DFT results

## Bi4Se3S3 [Pmc21]
r²SCAN+rVV10 results
calculated energy band gap: 1.38 eV

## monoclinic Zn<sub>3</sub>TlRbO<sub>4</sub> [C2]
DFT (r2SCAN) results
net magnetization: 0.00 μB per atom

## tetragonal Ni<sub>2</sub>CoFe [P4/mmm]
DFT (r2SCAN) results
heat of formation: 0.07 eV/atom

## tetragonal HgAs<sub>2</sub> [P4<sub>3</sub>2<sub>1</sub>2]
hybrid DFT (HSE06) results
calculated direct gap E<sub>g</sub>^dir: 0.86 eV

## LiMgGa2AlTe4 [P21/c]
r²SCAN+rVV10 results
net magnetization: 0.00 μB per atom

## trigonal NbSc<sub>2</sub>C<sub>2</sub>N [P-3m1]
DFT (r2SCAN) results
heat of formation: -1.21 eV/atom

## tetragonal CsAsTe [P-42<sub>1</sub>c], (110) slab
r²SCAN+rVV10 results
surface energy σ: 0.21 J m-2

## tetragonal Cd<sub>5</sub>OS<sub>4</sub> [I-4m2]
perturbation theory (r²SCAN) results
ε<sub>∞</sub> used in AMSET: 5.7

## Sc2Ti3Sn3 [P63/mcm]
DFT (r2SCAN) results
root-mean-square Fermi speed ⟨v_F²⟩^(1/2): 1.84 10⁵ m/s
plasma frequency along the a axis: 0.86 eV
plasma frequency ω<sub>p</sub> along b: 0.86 eV
plasma energy along the c direction: 1.92 eV

## GaAlP2 [Cm]
DFT (r2SCAN) results
heat of formation: -0.47 eV/atom

## TlSb2I3 [C2/m], (100) surface
r²SCAN+rVV10 results
surface energy σ: 0.14 J m-2

## β-TiCl<sub>3</sub> [P6<sub>3</sub>/mcm]
r²SCAN+U+rVV10 results
remark: without scattering by spins
κ<sub>L</sub> along a at 300 K (BTE, r2SCAN+U): 0.92 W/(m·K)
κ<sub>lat</sub>,b (300 K, BTE, r²SCAN+U): 0.92 W/(m·K)
lattice thermal conductivity along the c axis at 300 K (BTE, r2SCAN+U): 14.72 W/(m·K)
orientation-averaged κ<sub>ph</sub> at 300 K with all elements monoisotopic (Boltzmann transport, r2SCAN with a Hubbard U correction): 5.74 W/(m·K)
maximum directional κ<sub>L</sub> at 300 K from the r2SCAN+U phonon Boltzmann transport equation: 14.72 W/(m·K)